Simulation summary

WC gives ScTiAu<sub>2</sub> in Pmm2 (superlattice with 1/1 periodicity) a formation energy per atom of -0.6 eV per atom.
r2SCAN meta-GGA predicts that rhombohedral BiInAs2 in No. 160 has an average DOS within approximately ±0.4 eV of the Fermi level of 0.423 states/eV per atom.
DFT (PBEsol) predicts that Ti<sub>6</sub>GeSb in Amm2 (superlattice with 1/1 periodicity) has a formation energy per atom of -0.4 eV per atom.
MS-B86bl gives Ca<sub>2</sub>Mg<sub>2</sub>TaNbN<sub>6</sub> in P1 (superlattice with 2/2 periodicity) (remark: doubtful: it includes the strain energy of another functional's geometry) a formation energy per atom of -1.0 eV per atom.
SCAN+rVV10 gives Nb<sub>5</sub>Ru in C2/m (remark: doubtful: it includes the strain energy of another functional's geometry) a formation energy per atom of -0.2 eV per atom.
r2SCAN meta-GGA predicts that Mo2Fe3Co2Ni3 in Pc (2 + 2 superlattice) (remark: doubtful: it relaxed to a cell whose proportions differ from the given one's by over 8%) has a total magnetic moment per atom of 1.1 Bohr magnetons per atom.
r²SCAN+D3(BJ) gives GeInBiSe in P3m1 (remark: doubtful) a conduction-band effective mass of 0.34 m₀.
SOGGA predicts that Cr<sub>4</sub>Mn<sub>6</sub>AlIn in P4/mmm (superlattice with 1/1 periodicity) has a formation energy per atom of 0.0 eV per atom.